DFT results

* half-Heusler ZrNiGe [F-43m], -1.5% biaxial strain in the (001) plane: r²SCAN theoretical band gap 0.7 eV